DFT results

crystal & symmetry & system & functional & remark & result \\
\hline
TiTaCo$_3$Cu & R3m, no. 160 & - & optB88-vdW & - & N(E) within ~0.4 eV of E$_F$ 1.365 states/eV per atom \\
Mg$_2$ScZn & P4mm, no. 99 & - & DFT (PBEsol) & - & N(E) within ~0.2 eV of E$_F$ 0.800 states/eV per atom; average electron speed at the Fermi level 3.917 10⁵ m/s; modulus of rigidity (Hill average) 31.40 GPa; Hill-averaged Young's modulus 78.12 GPa; elastic stiffness constant C$_{11}$ 86.31 GPa; elastic stiffness constant C$_{12}$ 25.93 GPa \\
AuPb$_3$ & I$\bar{4}$2m, no. 121 & Si on the Pb site (Si$_{Pb}$) (2-fold site), 4.17% Si doping & r2SCAN meta-GGA & - & a-axis lattice constant 12.06 angstrom; c-axis lattice parameter 5.999 angstrom; average nearest-neighbor distance at the 2-coordinate dopant site 2.472 angstrom; change in cell volume per atom -0.873 % \\
As₃CsZn₄ & P4/mmm & - & DFT (PBEsol) & - & N(E) within ~0.4 eV of E$_F$ 0.083 states/eV per atom \\
(100)-oriented Ca$_6$ZnGa surface & I4/mmm, no. 139 & film thickness 10.5 Å & MACE-MPA-0 (machine-learned potential) & - & surface energy σ 0.5 J/m² \\
TiTa$_2$Ru$_4$Al & - & (110) thin film, ≈9 Å thick, Al → Ga substitution at the outermost Al sites & DFT (PBEsol) & - & mean nearest-neighbour distance 2.584 angstrom; geometric thickness (center to center of the outermost atoms) 7.090 angstrom; distance from a substituted site to the nearest host atom in the film 2.646 angstrom \\
(100)-oriented FeIr$_2$Rh surface & I$\bar{4}$m2, no. 119 & film thickness 5.6 Å & r2SCAN meta-GGA & - & N(E) within ~0.2 eV of E$_F$ 1.128 states/eV per atom; spin polarisation near the Fermi level -12.03 %; largest on-site spin moment 3.369 μ_B \\
TiNbCAs & P$\bar{3}$m1, no. 164 & B on the C site (B$_{C}$) (next to 6 Nb), substituted fraction x = 1/8 & r2SCAN meta-GGA & - & ΔE$_{sub}$ 0.1 eV \\
In$_6$NPAs$_4$ & Pm, no. 6 & neutral interstitial As (As$_{i}$), pure-element reservoirs, 24-atom supercell & HSE06 hybrid DFT & doubtful: it includes the strain energy of another functional's geometry & E$_f$ 1.2 eV \\
(101)-oriented Hf$_5$Ru$_4$Co surface & P4/mmm, no. 123 & film thickness 9.4 Å & r2SCAN meta-GGA & - & work function φ 3.6 eV \\
ditin trisulfide (Sn$_2$S$_3$) & - & neutral Sn antisite on the S site (Sn$_{S}$) (3-fold site) in a sheet, 30 atoms per supercell & HSE06 hybrid DFT & - & geometric thickness (center to center of the outermost atoms) 4.134 angstrom; average outward movement of the atoms coordinating the defect site 0.047 angstrom; greatest distance moved by any host atom 0.499 angstrom \\
antifluorite Mg2Ge & Fm-3m & Ti substituting for Mg, 1 in 32 & PBEsol+DMFT & - & maximum dynamically screened moment of a d shell in the paramagnetic state 1.757 μ_B; instantaneous d-shell moment (maximum over sites) 2.240 μ_B \\